With r2SCAN+rVV10, we obtain for the reaction SiF4(g) → SiF3* + F* (dissociative adsorption) at the two atoms of one dimer (bare Si and bare Si) on otherwise passivated Si(001)-(2×1):H surface (periodic cell with a 2.36 nm² cross section) a length of the new Si-Si bond in the product of 2.32 Å and a length of the new fluorine–silicon bond in the reaction product of 1.61 Å.